Formula  Case  Method  Remark  K effective coordination number  Maximum atomic displacement of K relative to its ideal position [Å]  Average Ti–ligand bond length [Å]  Minimum bond length around Ti [Å]  Ti effective coordination number  Maximum atomic displacement of Ti relative to its ideal position [Å]
perovskite BaTiO3 with 2 K on the Ba site and 1 O vacancy in 8 formula units  most stable of the configurations tested, unstressed, monoclinic Cm  r²SCAN+rVV10  not checked against measurements  11.4  0.07  1.926  1.821  4.8  0.24